Simulation summary

S-site As (site 2 of 7) in Pb$_4$Sn$_3$S$_7$ (space group Cm) (substitution level 1/21) was studied in PBEsol, where its unit-cell edge length a equals 7.119 Å, its cell length b equals 4.139 Å, its unit cell dimension c equals 23.64 Å, its ⟨d$_{NN}$⟩ (dopant site, 6-fold coordination) equals 2.890 Å and its relative variation of the volume per atom equals -0.173 %.
Pt-site Y in NiAs-type PtSn (space group P6$_3$/mmc) (substitution level 1/16) was studied in r²SCAN, where its unit-cell edge length a equals 4.164 Å, its unit cell dimension c equals 5.567 Å, its ⟨d$_{NN}$⟩ (dopant site, 8-fold coordination) equals 2.948 Å and its relative variation of the volume per atom equals 2.982 %.